DFT results

When the etch step (*Ge)2(*GeH)SiH + HCl(g) → (*Ge)2SiHCl + *GeH2 (HCl breaking the Si-Ge dimer bond) on Si0.5Ge0.5(100)-(2×1), with one H on each dimer atom (at a site where one Si atom starts bonded to H at 1.49, Ge at 2.38, Ge at 2.39, Ge at 2.44 Å, 1.22 nm² cell) is calculated with transition-state theory on rev-vdW-DF2//r²SCAN+rVV10 (remark: r2SCAN+rVV10 missed its lab check on barriers; one random arrangement of the alloy), the lg(r/s⁻¹) per free surface site at 25 °C, starting from the gas at a pressure of 1 Torr is -14.7, the lg(r/s⁻¹) per free surface site at 250 °C, starting from the gas at a pressure of 1 Torr is -7.0, the lg(r/s⁻¹) per free surface site at 600 °C, starting from the gas at a pressure of 1 Torr is -2.8 and the log10 of the unimolecular rate constant in s⁻¹ at 25 °C, adsorbed state to transition state is -8.3.